The reaction [C6H5N]H* + MoO2Cl2 → [C6H5N]MoOCl2(OH)* at a full inhibitor layer of aniline (bound by aniline → C6H6N* + ½ H2; 3.3 per nm²) on bare Ru(10-10) slab (surface cell area 0.92 nm²) was studied in optB88-vdW//r²SCAN+rVV10 (remark: not checked against measurements; an unconfirmed saddle; its electronic state is in doubt; r2SCAN+rVV10's magnetism here may be an artefact), where its transition-state energy relative to the separated reactants equals 0.03 eV and its energy barrier with respect to the adsorbed state equals 1.41 eV.
The reaction [CH3O3S]* + MoO2Cl2 → Cl* + [CH3O3S]MoO2Cl* at a full inhibitor layer of methanesulfonic acid (bound by MeSO3H → CH3SO3* + ½ H2; 5.6 per nm²) on bare TiN(100) (1.78 nm² cell) was studied in r²SCAN+rVV10 (remark: not checked against measurements; from a constrained structure, not a true saddle), where its transition-state energy relative to the separated reactants equals 3.97 eV.
Within rev-vdW-DF2//r²SCAN+rVV10, the reaction SiH3(NSi2H6) → SiH3* + NSi2H6* at a full inhibitor layer of butanethiol (bound by BuSH → C4H9S* + ½ H2; 6.1 per nm²) on bare Cu(111) slab (surface cell area 1.48 nm²) (remark: not checked against measurements; an inhibitor lifts off the surface, over an unknown barrier; from a constrained structure, not a true saddle; includes a rearrangement of the surface; the inhibitors move aside, over an unknown barrier) is found to have a transition-state energy relative to the separated reactants of 3.20 eV, an energy barrier with respect to the adsorbed state of 3.52 eV and a change in transition-state energy due to the inhibitor (inhibited − uninhibited, most favorable site on each) of 2.94 eV.
Within rev-vdW-DF2//r²SCAN+rVV10, the reaction O-[C3H9Si]* + ZrCp(NMe2)3 → O-Zr(C5H5)(NMe2)2* + [C3H9Si]NMe2 (ZrCp(NMe2)3 = (cyclopentadienyl)tris(dimethylamido)zirconium) at a full inhibitor layer of (dimethylamino)trimethylsilane (bound by SiMe3(NMe2) + H* → SiC3H9* + C2H7N; 2.5 per nm²) on a-HfO2 slab with 6.7 surface OH per nm² (surface cell area 1.19 nm²) (remark: not checked against measurements; a higher saddle may lie on the way; from a constrained structure, not a true saddle; one patch of a glass that a learned potential made) is found to have a transition-state energy relative to the separated reactants of 2.17 eV and an energy barrier with respect to the adsorbed state of 2.85 eV.
Within optB88-vdW//r²SCAN+rVV10, the reaction MoO2Cl2 → MoO2Cl* + Cl* at a full inhibitor layer of aniline (bound by aniline + OH* → C6H6N* + H2O; 3.6 per nm²), less one molecule per cell, on wurtzite CoO(0001) with 5.7 bridging OH per nm² (a model of cobalt's native oxide) (1.40 nm² cell) (remark: not checked against measurements; from a constrained structure, not a true saddle; its electronic state is in doubt; the constraint may raise the top; this method nearly closes the oxide's gap) is found to have a transition-state energy relative to the separated reactants of -2.04 eV, an energy barrier with respect to the adsorbed state of 0.15 eV and a change in transition-state energy due to the inhibitor (inhibited − uninhibited, most favorable site on each) of 0.24 eV.
The reaction O-H* + InMe3 → O-InMe2* + CH4 (InMe3 = trimethylindium) at a full inhibitor layer of aniline (bound by aniline + OH* → C6H6N* + H2O; 4.5 per nm²) on amorphous Al2O3 with 7.2 OH per nm² (1.11 nm² cell) was studied in rev-vdW-DF2//r²SCAN+rVV10 (remark: not checked against measurements; one patch of a glass that a learned potential made; the slab has a lower form), where its transition-state energy relative to the separated reactants equals 1.19 eV, its energy barrier with respect to the adsorbed state equals 1.59 eV, its change in transition-state energy due to the inhibitor (inhibited − uninhibited, most favorable site on each) equals 1.88 eV, its ΔE, separated reactants → adsorbed products equals 0.51 eV and its reaction energy from the separated reactants to the separated products equals -1.26 eV.
The reaction O-H* + Ru(acac)2(CO)2 → O-Ru(acac)(CO)2* + Hacac (Ru(acac)2(CO)2 = bis(acetylacetonato)dicarbonylruthenium) at a full inhibitor layer of bis(dimethylamino)dimethylsilane (bound by SiMe2(NMe2)2 + H* → SiC4H12N* + C2H7N; 2.1 per nm²) on a-SiO2 slab with 4.1 surface OH per nm² (surface cell area 1.45 nm²) was studied in rev-vdW-DF2//r²SCAN+rVV10 (remark: not checked against measurements; one patch of a glass that a learned potential made; the slab has a lower form; the top may be a constrained point on the way into the layer), where its transition-state energy relative to the separated reactants equals 1.51 eV and its change in transition-state energy due to the inhibitor (inhibited − uninhibited, most favorable site on each) equals 1.65 eV.
Within r²SCAN+rVV10, the reaction Hf(NMe2)4 → C8H23HfN4* + H* (by C-H scission; Hf(NMe2)4 = tetrakis(dimethylamido)hafnium) at a full inhibitor layer of 1-octanethiol (bound by OctSH → C8H17S* + ½ H2; 6.1 per nm²), less one molecule per cell, on bare W(110) slab (surface cell area 1.48 nm²) (remark: not checked against measurements; from a constrained structure, not a true saddle; the inhibitors move aside, over an unknown barrier) is found to have a transition-state energy relative to the separated reactants of 4.46 eV, an energy barrier with respect to the adsorbed state of 5.03 eV and a change in transition-state energy due to the inhibitor (inhibited − uninhibited, most favorable site on each) of 8.08 eV.
Within RPBE//r²SCAN+rVV10, the reaction Ru(tmm)(CO)3 → C7H5O3Ru* + H* (by C-H scission; Ru(tmm)(CO)3 = tricarbonyl(trimethylenemethane)ruthenium) on bare Ta(110) slab (surface cell area 1.23 nm²) (remark: r2SCAN+rVV10 missed its lab check on barriers) is found to have a transition-state energy relative to the separated reactants of -3.89 eV.
The reaction MoCl5 → MoCl4* + Cl* at a full inhibitor layer of (dimethylamino)trimethylsilane (bound by SiMe3(NMe2) → SiC5H14N* + ½ H2; 1.9 per nm²), less one molecule per cell, on bare cubic TaN(100), distorted (surface cell area 1.54 nm²) was studied in optB88-vdW//r²SCAN+rVV10 (remark: not checked against measurements; its electronic state is in doubt; the ideal slab's distortion is peculiar to this cell), where its transition-state energy relative to the separated reactants equals -6.43 eV, its energy barrier with respect to the adsorbed state equals 0.69 eV, its change in transition-state energy due to the inhibitor (inhibited − uninhibited, most favorable site on each) equals 0.31 eV and its ΔE, separated reactants → adsorbed products equals -7.24 eV.
The reaction O-H* + MoCl5 → O-MoCl4* + HCl at a full inhibitor layer of (dimethylamino)trimethylsilane (bound by SiMe3(NMe2) + H* → SiC3H9* + C2H7N; 2.7 per nm²) on amorphous MoO3 with 4.1 OH per nm² (a model of molybdenum's native oxide) (1.46 nm² cell) was studied in rev-vdW-DF2//r²SCAN+rVV10 (remark: not checked against measurements; a surface atom is drawn up, over an unknown barrier; from a constrained structure, not a true saddle; may be too low, as electrons probably enter the slab's coarsely sampled conduction band; one patch of a glass that a learned potential made; the true top may be higher), where its transition-state energy relative to the separated reactants equals -0.22 eV, its energy barrier with respect to the adsorbed state equals 0.38 eV and its change in transition-state energy due to the inhibitor (inhibited − uninhibited, most favorable site on each) equals 0.00 eV.
Within optB88-vdW//r²SCAN+rVV10, the reaction MoO2Cl2 → MoO2Cl* + Cl* at a full inhibitor layer of aniline (bound by aniline + OH* → C6H6N* + H2O; 3.3 per nm²) on hydroxylated hexagonal La2O3(0001), with 10.0 OH per nm² (1.20 nm² cell) (remark: not checked against measurements; from a constrained structure, not a true saddle; the constraint may raise the top; the slab has a lower form; the surface has many forms, and lower ones may exist) is found to have a transition-state energy relative to the separated reactants of 0.12 eV, an energy barrier with respect to the adsorbed state of 1.00 eV and a change in transition-state energy due to the inhibitor (inhibited − uninhibited, most favorable site on each) of 2.95 eV.
The reaction [C4H9S]* + Ru(tmm)(CO)3 → [C4H9S]Ru(tmm)(CO)2* + CO (Ru(tmm)(CO)3 = tricarbonyl(trimethylenemethane)ruthenium) at a full inhibitor layer of butanethiol (bound by BuSH + NH2* → C4H9S* + NH3; 3.4 per nm²) on NH2/H-terminated Si(100)-(2×1) (one of each per dimer, all NH2 on the same side of the dimer row) (surface cell area 1.18 nm²) was studied in optB88-vdW//r²SCAN+rVV10 (remark: not checked against measurements; a spectator ligand has slipped on or left its metal; an unconfirmed saddle), where its transition-state energy relative to the separated reactants equals 1.33 eV and its energy barrier with respect to the adsorbed state equals 1.95 eV.
Within optB88-vdW//r²SCAN+rVV10, the reaction [C4H9S]* + Ru(EtCp)2 → EtCp* + [C4H9S]Ru(EtCp) (Ru(EtCp)2 = bis(ethylcyclopentadienyl)ruthenium) at a full inhibitor layer of butanethiol (bound by BuSH → C4H9S* + H*; 2.5 per nm²) on bare TiC(100) (1.21 nm² cell) (remark: not checked against measurements; from a constrained structure, not a true saddle) is found to have a transition-state energy relative to the separated reactants of 2.03 eV and an energy barrier with respect to the adsorbed state of 3.32 eV.
The reaction MoO2Cl2 → MoO2Cl* + Cl* at a full inhibitor layer of pyridine (bound by pyridine → C5H4N* + ½ H2; 4.2 per nm²), less one molecule per cell, on bare Pt(111) slab (surface cell area 1.67 nm²) was studied in optB88-vdW//r²SCAN+rVV10 (remark: not checked against measurements), where its transition-state energy relative to the separated reactants equals -1.34 eV, its energy barrier with respect to the adsorbed state equals 0.06 eV, its change in transition-state energy due to the inhibitor (inhibited − uninhibited, most favorable site on each) equals -0.23 eV and its ΔE, separated reactants → adsorbed products equals -1.37 eV.
The reaction Ru(tmm)(CO)3 → C7H5O3Ru* + H* (by C-H scission; Ru(tmm)(CO)3 = tricarbonyl(trimethylenemethane)ruthenium) at a full inhibitor layer of butanal (bound by butanal → C4H7O* + ½ H2; 6.1 per nm²), less one molecule per cell, on bare Co(0001) (1.47 nm² cell) was studied in optB88-vdW//r²SCAN+rVV10 (remark: not checked against measurements; an unconfirmed saddle; the inhibitors move aside, over an unknown barrier; the reference layer relaxed to a lower form; the top may be a constrained point on the way into the layer), where its transition-state energy relative to the separated reactants equals 1.67 eV, its energy barrier with respect to the adsorbed state equals 2.16 eV and its change in transition-state energy due to the inhibitor (inhibited − uninhibited, most favorable site on each) equals 3.63 eV.
Within r²SCAN+rVV10, the reaction O-H* + Ru(tmm)(CO)3 → O-Ru(CO)3(tmm·H)* (Ru(tmm)(CO)3 = tricarbonyl(trimethylenemethane)ruthenium) at a full inhibitor layer of pyridine (bound by pyridine → pyridine*; 1.9 per nm²) on disordered RuO2 layer on Ru(0001), with 3.8 OH per nm² (a model of ruthenium's native oxide) (surface cell area 1.57 nm²) (remark: not checked against measurements; one patch of a glass that a learned potential made; the reference layer relaxed to a lower form) is found to have a transition-state energy relative to the separated reactants of 0.43 eV, an energy barrier with respect to the adsorbed state of 1.51 eV, a change in transition-state energy due to the inhibitor (inhibited − uninhibited, most favorable site on each) of 0.52 eV and a ΔE, separated reactants → adsorbed products of -0.81 eV.
The reaction Ge-H* + MoF6 → Ge-MoF5* + HF on (2×1)-reconstructed Si0.5Ge0.5(100) with each dimer atom capped by one H (surface cell area 1.22 nm²) was studied in optB88-vdW//r²SCAN+rVV10 (remark: r2SCAN+rVV10 missed its lab check on barriers; a higher saddle may lie on the way; one random arrangement of the alloy; the path was followed in a higher electronic state), where its transition-state energy relative to the separated reactants equals 0.76 eV.